{"formula": "AuBa₂N", "sg": "#166", "xc": "r2SCAN+rVV10", "298 K rms displacement ⟨u_c²⟩^(1/2) of barium atoms [angstrom]": 0.151, "298 K rms displacement ⟨u_⊥c²⟩^(1/2) of barium atoms [angstrom]": 0.122, "298 K rms displacement ⟨u_c²⟩^(1/2) of gold atoms [angstrom]": 0.117, "298 K rms displacement ⟨u_⊥c²⟩^(1/2) of gold atoms [angstrom]": 0.268, "298 K rms displacement ⟨u_c²⟩^(1/2) of nitrogen atoms [angstrom]": 0.173, "298 K rms displacement ⟨u_⊥c²⟩^(1/2) of nitrogen atoms [angstrom]": 0.130}
{"formula": "K₂NbF₇ (potassium heptafluoroniobate)", "sg": "#14", "xc": "DFT-r2SCAN", "√⟨u_a²⟩ of K at 298 K [angstrom]": 0.148, "root-mean-square displacement of potassium atoms along b at 298 K [angstrom]": 0.143, "298 K rms displacement ⟨u_c²⟩^(1/2) of potassium atoms [angstrom]": 0.142, "√⟨u_a²⟩ of Nb at 298 K [angstrom]": 0.111, "root-mean-square displacement of niobium atoms along b at 298 K [angstrom]": 0.109, "298 K rms displacement ⟨u_c²⟩^(1/2) of niobium atoms [angstrom]": 0.110}
{"formula": "Ag₂CsI₃", "sg": "#62", "xc": "r2SCAN+rVV10", "√⟨u_a²⟩ of I at 298 K [angstrom]": 0.213, "root-mean-square displacement of iodine atoms along b at 298 K [angstrom]": 0.186, "298 K rms displacement ⟨u_c²⟩^(1/2) of iodine atoms [angstrom]": 0.202}
{"formula": "NiFeTeO6", "sg": "P42nm", "xc": "r2SCAN+U", "298 K rms displacement ⟨u_c²⟩^(1/2) of oxygen atoms [angstrom]": 0.068, "298 K rms displacement ⟨u_⊥c²⟩^(1/2) of oxygen atoms [angstrom]": 0.080}